Simulation summary

Task: estimate the GGA-PBEsol result for neutral V_Ga (site 7 of 7) in InGa7As8 [P1, triclinic] (supercell of 32 atoms) (remark: doubtful).
Answer: total spin moment ms of the cell 0.011 Bohr magnetons and largest atomic spin magnetic moment 0.001 Bohr magnetons

Task: estimate the BLYP result for neutral V_In in LiInTi2O6 [R3, rhombohedral] (supercell of 40 atoms).
Answer: total spin moment ms of the cell 3 Bohr magnetons and largest atomic spin magnetic moment 0.404 Bohr magnetons

Task: estimate the PBE+D3(BJ) result for Sn_Al (site 2 of 4) in Al4Te2SeS [P3m1, trigonal] (1 in every 16 substituted) (remark: doubtful).
Answer: total spin moment ms of the cell 0.093 Bohr magnetons and largest atomic spin magnetic moment 0.010 Bohr magnetons

Task: estimate the r²SCAN result for P_O in ZnCr2O4 [I4_1/amd, tetragonal] (1 in every 16 substituted).
Answer: total spin moment ms of the cell 1 Bohr magnetons and largest atomic spin magnetic moment 2.450 Bohr magnetons

Q: What does GGA-PBEsol give for a neutral H interstitial in MgO [Fm-3m] (54-atom cell)?
A: The total spin moment ms of the cell is 1 Bohr magnetons and the largest atomic spin magnetic moment is 0.272 Bohr magnetons.

Task: estimate the GGA-PBE result for La_Hf in HfO2 [P4_2/nmc, tetragonal] (+0.75% biaxial strain in the (001) plane, 1/8 doping).
Answer: total spin moment ms of the cell 1 Bohr magnetons and largest atomic spin magnetic moment 0.098 Bohr magnetons

Task: estimate the GGA-PBEsol result for Te_Br in Cs3Rb3Cl3IBr2 [Cmm2, orthorhombic] (1 in every 6 substituted).
Answer: total spin moment ms of the cell 1 Bohr magnetons

Task: estimate the WC result for neutral V_Sn in Hf2SnSiO8 [I-4m2, tetragonal] (supercell of 48 atoms).
Answer: total spin moment ms of the cell 4 Bohr magnetons and largest atomic spin magnetic moment 0.701 Bohr magnetons